Task: estimate the HSE06 result for a (100) surface slab of In2Te (indium telluride) (~9 Å thick).
Answer: density of states within about 0.2 eV of the Fermi level 0.259 states/eV per atom

Q: What does OFR2 give for La2Y3LuO9 (lanthanum yttrium lutetium oxide) (space group P3m1)?
A: The computed widest gap near the Fermi level is 4.032 eV and the computed gap between filled and empty levels is 4.032 eV.

Q: What does OFR2 give for Ag3InAl2Se6 (silver indium aluminum selenide) (space group I-4)?
A: The computed widest gap near the Fermi level is 0.901 eV and the computed gap between filled and empty levels is 0.901 eV.

Task: estimate the WC result for the (100) surface of W2Pt4Ni3 (space group C2/m) (8.1 Å film).
Answer: work function 4.02 eV

Q: What does r2SCAN give for intermetallic Sc3Sn (space group Pm-3m)?
A: The density of states within about 0.4 eV of the Fermi level is 1.551 states/eV per atom, the shear modulus (Hill average) is 29.67 GPa, the Young's modulus (Hill average) is 77.60 GPa, the elastic constant C11 is 91.70 GPa, the elastic constant C12 is 55.04 GPa and the elastic constant C44 is 40.98 GPa.

Task: estimate the PBEsol result for intermetallic CaCo4In6 (space group I-42m).
Answer: density of states within about 0.4 eV of the Fermi level 0.965 states/eV per atom, spin polarisation near the Fermi level -38.58 % and largest spin moment on one atom 0.803 μB

Q: What does OFR2 give for a Zn_Ge center (site 1 of 3) in HfCo6Ge4Si2 (space group P312) (1 out of 12) (remark: doubtful: the cells may differ in a second way, such as a distortion that only some of them made, so their differences needn't come from the stated change)?
A: The density of states within about 0.4 eV of the Fermi level is 0.579 states/eV per atom.

Task: estimate the LDA result for In4Al3AsSb6 (space group P1).
Answer: computed gap between filled and empty levels 0.048 eV

Task: estimate the r2SCAN+SOC result for HgIn2PbCl4 (space group C2/m).
Answer: computed smallest direct gap 2.126 eV

Q: What does HSE06 give for intermetallic V2Pd5 (space group C2/c)?
A: The net magnetic moment is 0.64 μB/atom.

Q: What does PBEsol give for a Fe_Pt center in intermetallic PtAg3 (space group Pm-3m) (1 out of 8)?
A: The substitution energy is 1.35 eV.

Task: estimate the HSE06 result for intermetallic Ag2CuAl (space group P2/m).
Answer: density of states within about 0.4 eV of the Fermi level 0.236 states/eV per atom

Q: What does HISS give for Mo3S2Se3Te (space group Cm) (remark: doubtful)?
A: The mean electron effective mass is 0.56 m_e.

Task: estimate the HSE06 result for LiCu2SbS4 (space group Pc).
Answer: computed band gap 1.05 eV

Q: What does r2SCAN give for TiNi4Al5 (space group P4/mmm)?
A: The lattice constant a is 2.855 Å, the lattice constant c is 15.44 Å, the density is 5.510 g/cm³, the mean distance to the nearest neighbour is 2.512 Å and the shortest distance between two atoms is 2.476 Å.

Task: estimate the HISS result for a F_O center in a sheet of NiO2 (nickel(IV) oxide) (1 out of 24) (remark: doubtful: the cell's symmetry or starting geometry may have kept it from a lower structure).
Answer: computed widest gap near the Fermi level 1.959 eV, computed gap between filled and empty levels 1.959 eV and largest spin moment on one atom 0.831 μB